An ordered monolayer of the phosphonic acid C12H11O3P (R-PO(OH)2 → RPO3H* + ½ H2, R = biphenyl-4-yl) on pristine (111) facet of Ir was studied in r2SCAN+rVV10 on rev-vdW-DF2 geometries (remark: this kind of calculation missed its lab check), where its coverage Γ of lowest E per molecule (tested at 3.93, 4.49 and 5.24) equals 3.93 molecules/nm². Within r2SCAN+rVV10 on rev-vdW-DF2 geometries, an ordered monolayer of the carboxylic acid C13H26O2 (R-COOH → RCOO* + ½ H2, R = dodecyl) on bare Pt(111) (remark: this kind of calculation missed its lab check) is found to have a coverage Γ of lowest E per molecule (tested at 3.75, 4.28 and 5) of 4.28 molecules/nm².